DFT results

r2SCAN+DMFT at 600 K with a fixed double counting predicts that manganese germanide (Mn5Ge3) (P63/mcm) has a magnetic ions' share of the states at the poorer edge of the gap by DMFT, taken as 0 if there is no gap or a wide band sets it of 0.00 % and a mean lasting moment of the Mn atoms by DMFT of 2.58 μB.